DFT results

crystal, space group, case, method, remark, result
ruthenium aluminide, Pm3̄m, "in compression along [111], other stresses relaxed", r2SCAN, past the first instability in r2SCAN, "lowest phonon frequency (over a small supercell's wavevectors without the translations, negative if imaginary, at 12% compressive strain) -1.44 THz; lowest phonon frequency (over a small supercell's wavevectors without the translations, negative if imaginary, at 20% compressive strain) -6.20 THz; lowest phonon frequency (over a small supercell's wavevectors without the translations, negative if imaginary, at 30% compressive strain) -12.29 THz"
gas-phase reaction HfI4 + cyclo[OSiH2OSiH2OSiH2] → Hf(OSiH2OSiH2OSiH2I)I3, -, second reactant: a molecular model of a siloxane ring of three Si; surface modeled: silica, ωB97X-D3(BJ), "the new group bends back onto the metal, which a surface may not allow; the bond is only partly broken in the product", reaction entropy at 298 K and 1 bar -147.8 J/(mol K); zero-point contribution to the reaction enthalpy 0.2 kJ/mol
amorphous In-Ga-Zn-O (In:Ga:Zn = 4:2:3), -, "O atom (bonded to 3 In; 3.14 Å from the defect) at an O vacancy holding one H (charge -1; as H on metal; the missing O was bonded to 1 In, 1 Ga and 2 Zn; nearest metals Zn at 1.6 Å, In at 2.0 Å, In at 2.2 Å, Zn at 2.3 Å and Ga at 3.0 Å)", LAK on r2SCAN geometries, "such values missed their lab check; a learned potential made the glass; it may ionize in a larger cell; metals trap two of the electrons, and in HSE06 such forms are almost never as stable as charge +1", quadrupole coupling C_Q of ¹⁷O 5.30 MHz
"Ru(0001) surface carrying 23.8 adsorbed fluorine atoms per nm², with no termination before adsorption", -, "reaction 1/2 F2(g) → F(surface), 0.76 nm² cell", rev-vdW-DF2//r2SCAN+rVV10, "r2SCAN+rVV10 missed its lab check; a rebuilt layer, which a real surface needn't reach", mean reaction energy (from zero up to this coverage) -2.45 eV; mean reaction energy (from 15.9 per nm² up to this coverage) -2.03 eV